formula & space group & case & functional & result \\
\hline
hexagonal InTi$_4$N$_2$S & P$\bar{6}$m2 & - & HSE06 & density of states within about 0.4 eV of the Fermi energy 0.394 states/eV per atom \\
Hf2Mn3Ga & R-3m & Sc substituting for Hf, 1 in 8 & HSE06 & density of states within about 0.4 eV of the Fermi energy 0.536 states/eV per atom \\
hexagonal Ta$_3$CN$_2$ & P$\bar{6}$m2 & - & r²SCAN & density of states within about 0.4 eV of the Fermi energy 0.363 states/eV per atom \\
tetragonal Pt$_9$CrSc$_2$ & P4/mmm & neutral Pt antisite on the Sc site, calculated in a cell of 24 atoms & r2SCAN+rVV10 & density of states within about 0.4 eV of the Fermi energy 0.893 states/eV per atom; spin polarisation in the vicinity of the Fermi level 19.54 %; net spin magnetization integrated over the cell 5.358 Bohr magnetons; largest single-site spin moment (m$_{max}$) 3.378 Bohr magnetons \\
hexagonal Ga$_2$Pd$_3$Ba & P6/mmm & neutral vacancy on the Ga sublattice, calculated in a cell of 36 atoms & HISS & density of states within about 0.4 eV of the Fermi energy 0.239 states/eV per atom \\
monoclinic PtCoIr$_2$Ge$_4$Si$_4$ & P2/m & - & LDA & density of states within about 0.4 eV of the Fermi energy 0.316 states/eV per atom \\
trigonal AlGa$_2$N$_2$P & P3m1 & substitutional In impurity at the Ga site (next to 4 N), 1/8 substitution & r²SCAN & density of states within about 0.4 eV of the Fermi energy 0.055 states/eV per atom \\
MgCu2-type Pt$_2$Ba & - & substitutional Pd impurity at the Pt site, 1/16 substitution & optB86b-vdW & density of states within about 0.4 eV of the Fermi energy 0.475 states/eV per atom \\